Computed values

[r2SCAN+rVV10] K2AuBr2Cl2 in Fmmm, no. 69, Mössbauer hyperfine parameters of 197Au: Au Mössbauer ΔE_Q = 2.28 mm/s, main component V_zz of the EFG tensor at Au = 21.4 ×10²¹ V/m², η of the EFG at Au = 0.16
[r2SCAN+SOC] YSnF7 in P2_1/c, no. 14, CB electrons: Seebeck coefficient S at T = 600 K and doping concentration 1e+21 cm⁻³ = -40 μV K⁻¹
[r2SCAN with HSE06 band edges] beta-Ga2O3 in C2/m, no. 12, Fe_Ga, lattice site 4i, frac. coords [0.34, 0, 0.19] (remark: this method failed its lab check on such levels): (−/0) charge transition level below the CBM = 0.12 eV [experiment: Ga2O3 (β, C2/m): defect level below the conduction band 0.8 eV (for Fe, deep acceptor, mainly on octahedral Ga(II) site)]
[r²SCAN] Sm3Co3Ga in Cmcm, no. 63: E_form = -0.21 eV/atom